With r2SCAN meta-GGA, we obtain for Ba4Mg6F19 (I23) a field gradient Vzz (Ba) of 5.22 ×10²¹ V/m², a field gradient's asymmetry (Ba) of 0.00, a quadrupole coupling size (Ba) of 29.8 MHz, a highest NQR line (Ba) of 14.9 MHz, a field gradient Vzz (Mg) of 0.25 ×10²¹ V/m² and a field gradient's asymmetry (Mg) of 0.28.

Calculations on DyMo6S8 (R-3) with r2SCAN meta-GGA yield a field gradient Vzz (Mo) of 3.68 ×10²¹ V/m², a field gradient's asymmetry (Mo) of 0.78, a quadrupole coupling size (Mo) of 1.96 MHz and a highest NQR line (Mo) of 0.537 MHz.

With r2SCAN meta-GGA, we obtain for Cu2Au8Sn (Cmmm) a field gradient Vzz (Cu) of 1.09 ×10²¹ V/m², a field gradient's asymmetry (Cu) of 0.84, a quadrupole coupling size (Cu) of 5.78 MHz, a highest NQR line (Cu) of 3.21 MHz, a field gradient Vzz (Sn) of 12.0 ×10²¹ V/m² and a field gradient's asymmetry (Sn) of 0.72.

With r2SCAN meta-GGA, we obtain for CaLaSn4 (Cmcm) a field gradient Vzz (Ca) of 0.66 ×10²¹ V/m², a field gradient's asymmetry (Ca) of 0.71, a quadrupole coupling size (Ca) of 0.654 MHz, a highest NQR line (Ca) of 0.133 MHz, a field gradient Vzz (La) of 3.23 ×10²¹ V/m² and a field gradient's asymmetry (La) of 0.44.

Calculations on MgCoGa3 (Pnma) with r2SCAN meta-GGA yield a field gradient Vzz (Mg) of 1.00 ×10²¹ V/m², a field gradient's asymmetry (Mg) of 0.29, a quadrupole coupling size (Mg) of 4.79 MHz, a highest NQR line (Mg) of 1.41 MHz, a field gradient Vzz (Co) of -1.50 ×10²¹ V/m² and a field gradient's asymmetry (Co) of 0.80.

With r2SCAN meta-GGA, we obtain for Ca2Pt2In (C2/c) a field gradient Vzz (Ca) of 2.22 ×10²¹ V/m², a field gradient's asymmetry (Ca) of 0.99, a quadrupole coupling size (Ca) of 2.19 MHz, a highest NQR line (Ca) of 0.420 MHz, a field gradient Vzz (In) of -8.60 ×10²¹ V/m² and a field gradient's asymmetry (In) of 0.05.

Calculations on C14H18N12O8Zn (P-1) with r²SCAN+rVV10 yield a field gradient Vzz (Zn) of -2.18 ×10²¹ V/m², a field gradient's asymmetry (Zn) of 0.28, a quadrupole coupling size (Zn) of 6.44 MHz and a highest NQR line (Zn) of 1.90 MHz.

Calculations on La2MgN (Imma) with r²SCAN+rVV10 yield a field gradient Vzz (Mg) of -0.32 ×10²¹ V/m², a field gradient's asymmetry (Mg) of 0.30, a quadrupole coupling size (Mg) of 1.56 MHz, a highest NQR line (Mg) of 0.460 MHz, a field gradient Vzz (N) of -1.60 ×10²¹ V/m² and a field gradient's asymmetry (N) of 0.60.